Formula & Space group & System & lab value & Method & Remark & Result \\
\hline
S2Se3TeZn6 & #156 & - & - & Stillinger-Weber (force field) & - & K_0 86 GPa \\
CsNaO4Os & #82 & - & - & PBEsol & - & mean atomic volume 23.0 Å³ per atom \\
CGaW2 & #160 & - & - & HSE06 & - & lowest q = 0 optical phonon frequency ν_opt (minus sign if imaginary) 109.5 cm⁻¹ \\
AuIrTe2 & #166 & - & - & PET-OMat-S (machine-learned potential) & - & elastic constant C44 12.07 GPa; Voigt-Reuss-Hill Poisson ratio ν_VRH 0.359 \\
Cd4HgSe2Te3 & #44 & - & - & PBEsol & - & mean atomic volume 31.7 Å³ per atom \\
Al2Mn7 & #164 & - & - & r2SCAN & doubtful & lowest q = 0 optical phonon frequency ν_opt (minus sign if imaginary) -205.3 cm⁻¹ \\
N2OScTa & #46 & - & - & PBEsol & doubtful & static relative permittivity 181.7 \\
2H-GaS & - & uniaxial strain ε = +3% along [11-20] & unstrained GaS (β, P63/mmc): highest zone-centre phonon = 357.6 cm⁻¹ (298 K, A1g mode, Raman) & HSE06+D3 & without LO-TO splitting & maximum zone-center phonon frequency (no LO-TO splitting) 363 cm⁻¹ \\
PdAuZn & I4mm & +0.75% biaxial strain in the (001) plane & - & PET-OMAD-S (machine-learned potential) & - & mean atomic volume 14.8 Å³ per atom \\
Al3HfInV2 & #42 & - & - & PET-OMat-S (machine-learned potential) & - & Voigt–Reuss–Hill shear modulus 71.03 GPa; polycrystalline Young's modulus (Hill) 177.7 GPa; Γ-point frequency of the computational cell's topmost phonon branch 364.7 cm⁻¹; mixing enthalpy with respect to I4/mmm HfV2In4 and I4/mmm HfV2Al4 26.68 meV atom⁻¹; Voigt-Reuss-Hill Poisson ratio ν_VRH 0.251; polycrystalline longitudinal sound velocity 5.630 km/s \\
NaAgPtBr6 & P312 & - & - & PBEsol & - & K_0 18 GPa \\
Ru3Pt & Pm-3m & - & - & HSE06 & - & mean atomic volume 13.6 Å³ per atom \\
InLaTe2 & #160 & uniaxial strain ε = -1% along [11-20] & - & r2SCAN & - & static relative permittivity 29.2 \\
Ge2Re3Sn & #191 & with the lattice vectors of Mn3SnGe2 & - & r2SCAN & - & DOS within ~0.2 eV of E_F 0.673 states/eV per atom \\
Cd2MgSeTe2 & #8 & - & - & PBEsol & - & formation energy from the elements -0.60 eV/atom \\
Al4BaRhSi2 & #123 & - & - & PBEsol & - & electrical resistivity at 300 K 25.4 μΩ·cm \\
Ge3PtSr & #107 & - & - & BEEF-vdW & - & mean atomic volume 21.6 Å³ per atom \\
Al2La2Sr & #65 & - & - & PET-MAD-S 1.6 (machine-learned potential) & - & formation energy from the elements -0.31 eV/atom \\
GaHfSb & #129 & - & - & HSE06 & - & DOS within ~0.4 eV of E_F 0.599 states/eV per atom; Γ-point frequency of the computational cell's topmost phonon branch 183.5 cm⁻¹ \\
F6FrRu & #148 & - & - & HSE06 & - & mean atomic volume 20.4 Å³ per atom \\
Pt2Se2ClF3 & P1 & on the lattice of Pt2Te2ClF3 & - & rVV10 & without LO-TO splitting & maximum zone-center phonon frequency (no LO-TO splitting) 438 cm⁻¹ \\
Ga2Te5 & #87 & (001) biaxial strain, ε = +2.4% & - & WC & - & strain energy E_s 6.007 meV atom⁻¹; avg. in-plane stress (+ = tension) 1.035 GPa \\
Cs2NaInI4 & P2/m & +1% biaxial strain in the (001) plane & - & LDA & - & mean atomic volume 43.4 Å³ per atom \\
Mo3S5Te & #156 & - & - & HSE06 & doubtful: it includes the strain energy of another functional's geometry & formation energy from the elements -0.50 eV/atom \\